compound; space group; case; theory; result
SiC; P3m1; P substituting for Si (site 2 of 5), 1 in 20; GGA-PBEsol; "lattice constant a 3.078 Å; lattice constant c 12.56 Å; mean distance from the doped site to its 4 nearest neighbours 1.835 Å; change in volume per atom -0.486 %"
spinel MgGa2O4; Fd-3m; neutral Mg vacancy, 28-atom cell, from the pure elements; GGA-PBE; formation energy 8.58 eV
hexagonal Sr2BrCl2I; P-6m2, no. 187; -; r²SCAN; formation energy -2.35 eV per atom
SbAsTa2O8; Pnn2; -; DFT-LDA; mean electron effective mass 1.21 electron masses
orthorhombic Cs2CuNbSe4(100) surface; Fddd, no. 70; 4.3 Å film; GGA-PBEsol; "mean distance to the nearest neighbour 2.652 Å; distance between the film's outermost nuclei 3.947 Å; shortest distance between two atoms 2.282 Å"
trigonal Ga4TeSe3; P3m1, no. 156; -; rVV10; theoretical gap between filled and empty levels 0.125 eV
monoclinic TiS3; P21/m, no. 11; ultrathin sheet, 1 layer; r2SCAN+D3(BJ); ionization potential 5.57 eV
orthorhombic NbPt2Si3; Pmc21, no. 26; point defect Vac_Si^{0} (next to 4 Nb and 2 Pt), 24-atom cell, from the pure elements; r²SCAN; formation energy 2.74 eV